Compound	Space group	Method	Result
BaAgSi$_2$ (barium silver silicide)	Cmcm	DFT-r2SCAN	ε″ (interband, 0.5 eV) 35; ε″ (interband, 0.75 eV) 28; ε″ (interband, 1 eV) 17; ε″ (interband, 1.25 eV) 16; ε″ (interband, 1.5 eV) 15; ε″ (interband, 2 eV) 12
Pd$_6$Ag$_2$BAs	R$\bar{3}$	DFT-r2SCAN	ε″ (interband, 3 eV) 12; ε″ (interband, 5 eV) 6.2
ordered K$_2$Mg$_{0.5}$Cd$_{0.5}$Sn	P$\bar{6}$m2	DFT-r2SCAN	ε″ (interband, 3 eV) 9.1; ε″ (interband, 5 eV) 2.5
Y$_4$AlSi$_4$ (yttrium aluminum silicide)	C2/m	DFT-r2SCAN	ε″ (interband, 3 eV) 14; ε″ (interband, 5 eV) 9.4
CaIn$_5$O$_8$ (calcium indium oxide)	F$\bar{4}$3m	DFT-r2SCAN	ε″ (interband, 3 eV) 0.21; ε″ (interband, 5 eV) 1.2
Pt-Bi compound PtBi$_4$	I4$_1$/a	r2SCAN+rVV10	ε″ (interband, 3 eV) 16; ε″ (interband, 5 eV) 6.5
Ba-Rh-Sn compound BaRh$_2$Sn$_3$	Cmcm	DFT-r2SCAN	ε″ (interband, 0.5 eV) 59; ε″ (interband, 0.75 eV) 37; ε″ (interband, 1 eV) 31; ε″ (interband, 1.25 eV) 23; ε″ (interband, 1.5 eV) 19; ε″ (interband, 2 eV) 13
LaAu$_2$ZnSi (lanthanum gold zinc silicide)	I$\bar{4}$m2	DFT-r2SCAN	ε″ (interband, 3 eV) 11; ε″ (interband, 5 eV) 6.2
Ta2NiAs	Amm2	DFT-r2SCAN	ε″ (interband, 3 eV) 18; ε″ (interband, 5 eV) 14
Y3NiSn7	Amm2	DFT-r2SCAN	ε″ (interband, 0.5 eV) 98; ε″ (interband, 0.75 eV) 59; ε″ (interband, 1 eV) 44; ε″ (interband, 1.25 eV) 40; ε″ (interband, 1.5 eV) 32; ε″ (interband, 2 eV) 23
Li-Ca-In compound Li$_2$CaIn	Fm$\bar{3}$m	DFT-r2SCAN	ε″ (interband, 3 eV) 12; ε″ (interband, 5 eV) 4.1
Sc-Pt-Au compound Sc$_2$Pt$_9$Au	P4/mmm	DFT-r2SCAN	ε″ (interband, 0.5 eV) 79; ε″ (interband, 0.75 eV) 61; ε″ (interband, 1 eV) 46; ε″ (interband, 1.25 eV) 27; ε″ (interband, 1.5 eV) 24; ε″ (interband, 2 eV) 32
Sr2IrAgC	P4/mmm	DFT-r2SCAN	ε″ (interband, 0.5 eV) 8.3; ε″ (interband, 0.75 eV) 4.2; ε″ (interband, 1 eV) 6.8; ε″ (interband, 1.25 eV) 15; ε″ (interband, 1.5 eV) 19; ε″ (interband, 2 eV) 12
La-Sn compound LaSn	Cmmm	DFT-r2SCAN	ε″ (interband, 3 eV) 14; ε″ (interband, 5 eV) 7.5
Y-Sc-Rh compound YSc$_4$Rh$_5$	P4/mmm	DFT-r2SCAN	ε″ (interband, 0.5 eV) 87; ε″ (interband, 0.75 eV) 51; ε″ (interband, 1 eV) 37; ε″ (interband, 1.25 eV) 23; ε″ (interband, 1.5 eV) 16; ε″ (interband, 2 eV) 11
Mg-In-Sn compound Mg$_4$InSn	P4/mmm	DFT-r2SCAN	ε″ (interband, 3 eV) 20; ε″ (interband, 5 eV) 3.3